Calculated properties

MgCrO3 (space group #221) (on the lattice of MgVO3) was studied in DFT-PBE, where its mean distance to the nearest neighbour equals 2.028 Å and its mean distance from the Cr site to its 6 nearest neighbours equals 1.873 Å.
Within DFT-PBE, AgCrSSe (space group #160) (on the lattice of NaCrSSe) is found to have a mean distance to the nearest neighbour of 2.588 Å and a mean distance from the Ag site to its 6 nearest neighbours of 2.904 Å.
Within DFT-PBE, W3MoO12 (space group P4) (+1.5% biaxial strain in the (001) plane, other dimensions held) is found to have a mean distance to the nearest neighbour of 1.829 Å, a shortest distance from Mo to its first shell of neighbours of 1.723 Å and a longest distance from Mo to its first shell of neighbours of 1.918 Å.
ordered Hf0.5Zr0.5O2 (space group #59) (+1.6% uniaxial strain along [001], other dimensions held) was studied in DFT-PBE, where its mean distance to the nearest neighbour equals 2.067 Å, its shortest distance from Zr to its first shell of neighbours equals 2.071 Å and its longest distance from Zr to its first shell of neighbours equals 2.072 Å.
NbSnPtS6 (space group #8) (-2.4% biaxial strain in the (010) plane, other dimensions held) was studied in PBE+D3(BJ), where its mean distance to the nearest neighbour equals 2.426 Å, its shortest distance from Nb to its first shell of neighbours equals 2.339 Å and its longest distance from Nb to its first shell of neighbours equals 2.598 Å.
Within DFT-PBE, an ultrathin sheet of MoS2 is found to have a mean distance to the nearest neighbour of 2.414 Å, a height between the outermost atoms of 3.125 Å, a lattice constant a of 3.186 Å and a mean distance from the S site to its 3 nearest neighbours of 2.414 Å.
CuAu-I-type GaAs0.5Sb0.5 (on the lattice of Al2AsSb) was studied in DFT-r2SCAN, where its mean distance to the nearest neighbour equals 2.539 Å and its mean distance from the Ga site to its 4 nearest neighbours equals 2.568 Å.
LiTiS2 (space group #12) (on the lattice of LiCrS2) was studied in DFT-PBEsol, where its mean distance to the nearest neighbour equals 2.441 Å and its mean distance from the Ti site to its 6 nearest neighbours equals 2.439 Å.
NbO2 (space group #136) (on the lattice of RuO2) was studied in DFT (LDA), where its mean distance to the nearest neighbour equals 1.906 Å and its mean distance from the Nb site to its 6 nearest neighbours equals 1.945 Å.
SnPtS4 (space group #164) (on the lattice of SnPtSe4) was studied in rVV10, where its mean distance to the nearest neighbour equals 2.591 Å and its mean distance from the S site to its 3 nearest neighbours equals 2.591 Å.
Pd5PtGeSi2 (space group #38) (on the lattice of Pd5NiGeSi2) was studied in DFT-PBE, where its mean distance to the nearest neighbour equals 2.454 Å and its mean distance from the Pt site to its 12 nearest neighbours equals 2.763 Å.
Within DFT-PBEsol, an ultrathin sheet of Cr3S4 is found to have a mean distance to the nearest neighbour of 2.353 Å, a height between the outermost atoms of 8.474 Å, a lattice constant a of 3.388 Å and a mean distance from the S site to its first shell of neighbours of 2.416 Å.
Within PBE+D3(BJ), ordered Zr0.5Ti0.5Se2 (space group #164) (on the lattice of ZrTiS4) is found to have a mean distance to the nearest neighbour of 2.577 Å and a mean distance from the Se site to its 3 nearest neighbours of 2.577 Å.
Within PBE+D3(BJ), NbW2MoS8 (space group #25) (+2% biaxial strain in the (010) plane, other dimensions held) is found to have a mean distance to the nearest neighbour of 2.423 Å, a shortest distance from Mo to its first shell of neighbours of 2.426 Å and a longest distance from Mo to its first shell of neighbours of 2.434 Å.
RhIrO4 (space group #31) (+2.25% uniaxial strain along [100], other dimensions held) was studied in DFT-PBEsol, where its mean distance to the nearest neighbour equals 1.954 Å, its shortest distance from Rh to its first shell of neighbours equals 1.946 Å and its longest distance from Rh to its first shell of neighbours equals 2.007 Å.
Within DFT-PBEsol, ordered W0.5Mo0.5N (space group #164) (+1.8% shear strain between [0001] and [11-20]) is found to have a mean distance to the nearest neighbour of 2.150 Å, a shortest distance from N to its first shell of neighbours of 2.148 Å and a longest distance from N to its first shell of neighbours of 2.190 Å.
CaAu5 (space group #216) (-3% biaxial strain in the (111) plane, other dimensions held) was studied in DFT-PBEsol, where its mean distance to the nearest neighbour equals 2.806 Å, its shortest distance from Au to its first shell of neighbours equals 2.642 Å and its longest distance from Au to its first shell of neighbours equals 3.349 Å.
Within DFT-PBE, Ga2AlN3 (space group #156) (+2.25% shear strain between [1-100] and [0001]) is found to have a mean distance to the nearest neighbour of 1.929 Å, a shortest distance from Ga to its first shell of neighbours of 1.951 Å and a longest distance from Ga to its first shell of neighbours of 1.983 Å.
HfV3Si4 (space group #6) (on the lattice of HfTi3Si4) was studied in DFT-PBE, where its mean distance to the nearest neighbour equals 2.519 Å and its mean distance from the V site to its 7 nearest neighbours equals 2.642 Å.
Within DFT-PBEsol, TiGeO4 (space group #113) (on the lattice of SnGeO4) is found to have a mean distance to the nearest neighbour of 1.956 Å and a mean distance from the Ti site to its 6 nearest neighbours of 2.005 Å.
NbC (space group #225) (on the lattice of HfC) was studied in DFT (LDA), where its mean distance to the nearest neighbour equals 2.289 Å and its mean distance from the Nb site to its 6 nearest neighbours equals 2.289 Å.
Cs2TeI6 (space group #225) (+3.6% shear strain between [110] and [001]) was studied in DFT-PBEsol, where its mean distance to the nearest neighbour equals 3.181 Å, its shortest distance from Cs to its first shell of neighbours equals 4.050 Å and its longest distance from Cs to its first shell of neighbours equals 4.161 Å.
MnFe3 (space group #25) (+1.6% biaxial strain in the (010) plane, other dimensions held) was studied in DFT-PBEsol, where its mean distance to the nearest neighbour equals 2.398 Å, its shortest distance from Mn to its first shell of neighbours equals 2.398 Å and its longest distance from Mn to its first shell of neighbours equals 2.498 Å.
Within DFT-r2SCAN, SnS (space group #225) (on the lattice of GeS) is found to have a mean distance to the nearest neighbour of 2.695 Å and a mean distance from the Sn site to its 6 nearest neighbours of 2.695 Å.
Al4HfNbC5 (space group R3m) (on the lattice of Al4HfZrC5) was studied in DFT-PBEsol, where its mean distance to the nearest neighbour equals 2.075 Å and its mean distance from the Nb site to its 6 nearest neighbours equals 2.314 Å.
cubic pyrochlore Ca2Nb2O7 (+1% biaxial strain in the (110) plane, other dimensions held) was studied in DFT-PBEsol, where its mean distance to the nearest neighbour equals 2.055 Å, its shortest distance from Ca to its first shell of neighbours equals 2.263 Å and its longest distance from Ca to its first shell of neighbours equals 2.271 Å.
InGa3Al2N6 (space group Pm) (+2% uniaxial strain along [010], other dimensions held) was studied in DFT-r2SCAN, where its mean distance to the nearest neighbour equals 1.932 Å, its shortest distance from Al to its first shell of neighbours equals 1.889 Å and its longest distance from Al to its first shell of neighbours equals 1.957 Å.
Within DFT-PBEsol, an ultrathin sheet of ScSbSe2Te is found to have a mean distance to the nearest neighbour of 2.754 Å, a height between the outermost atoms of 6.726 Å, a lattice constant a of 4.019 Å and a mean distance from the Sc site to its 6 nearest neighbours of 2.816 Å.
Within DFT-PBE, an ultrathin sheet of GaSbSeTe2 is found to have a mean distance to the nearest neighbour of 2.864 Å, a height between the outermost atoms of 6.669 Å, a lattice constant a of 4.105 Å and a mean distance from the Ga site to its 6 nearest neighbours of 2.826 Å.
Within DFT-PBE, an ultrathin sheet of GaSbBr6 (+3% biaxial strain in its plane) is found to have a mean distance to the nearest neighbour of 2.629 Å, a height between the outermost atoms of 3.032 Å, a shortest distance from Br to its first shell of neighbours of 2.595 Å and a longest distance from Br to its first shell of neighbours of 2.867 Å.
Mn2CoGaN (space group #123) (+2.25% shear strain between [100] and [001]) was studied in DFT-PBE, where its mean distance to the nearest neighbour equals 2.035 Å, its shortest distance from Ga to its first shell of neighbours equals 2.644 Å and its longest distance from Ga to its first shell of neighbours equals 2.704 Å.
Within DFT-PBE, InAlO3 (space group #161) (+1.5% biaxial strain in the (0001) plane, other dimensions held) is found to have a mean distance to the nearest neighbour of 1.970 Å, a shortest distance from O to its first shell of neighbours of 1.925 Å and a longest distance from O to its first shell of neighbours of 2.310 Å.